We ran SevenNet-0 (machine-learned potential) on a neutral missing In atom (v_In) (site 5 of 6) in In3NPSb (Cm) (36-atom supercell, referenced to the pure elements) and found that its formation energy is 1.75 eV.

When a neutral native In interstitial (In_i) in In3AlPAs3 (Pm) (32-atom supercell, referenced to the pure elements) is calculated with mBEEF (remark: doubtful: it includes the strain energy of another functional's geometry), the formation energy is 3.58 eV.

When a neutral missing Ta atom (v_Ta) in Ti2WTa2C5 (R-3m) (40-atom supercell, referenced to the pure elements) is calculated with GGA-PBEsol, the formation energy is 5.55 eV.

We ran r2SCAN+D3(BJ) on a neutral Ti interstitial in Hf3TiS4Se4 (P-3m1) (36-atom cell, from the pure elements) and found that its formation energy is -1.22 eV.